Sn(PO4)F (Pnma, #62); r²SCAN; net spin moment 0.00 μ_B/atom